| formula | space group | theory | result |
|---|---|---|---|
| triclinic Hg1 In2 Se2 Te2 | P1, no. 1 | r2SCAN+SOC | valence spin splitting 6 meV; valence spin splitting coefficient α 0.42 eV Å; conduction spin splitting 5 meV; conduction spin splitting coefficient α 0.45 eV Å |
| orthorhombic B3 Cl1 O9 Sr5 | C2221, no. 20 | r2SCAN+SOC | valence spin splitting 1 meV; conduction spin splitting 0.00 meV |
| tetragonal ordered Sr0.5Ca0.5ClF | P4/nmm, no. 129 | r2SCAN+SOC | valence spin splitting 0.00 meV; valence spin splitting coefficient α 0.00 eV Å; conduction spin splitting 0.00 meV; conduction spin splitting coefficient α 0.00 eV Å |
| monoclinic C4H6N3NaO6 | P21/c, no. 14 | r2SCAN+SOC | valence spin splitting 0.00 meV; valence spin splitting coefficient α 0.00 eV Å; conduction spin splitting 0.00 meV; conduction spin splitting coefficient α 0.00 eV Å |